Calculated properties

α-cristobalite SiO2(101) with 4.9 single silanols per nm², reaction O-TaCl4* + AlEt3 → O-TaEtCl3* + AlEt2Cl (ligand swap with a co-reactant; following O-H* + TaCl5 → O-TaCl4* + HCl; the grafted Ta is bonded to one O and one OH of the surface), 1.63 nm² cell
functional: r²SCAN+rVV10
bond distance of the new Ta-C bond in the product state: 2.15 Å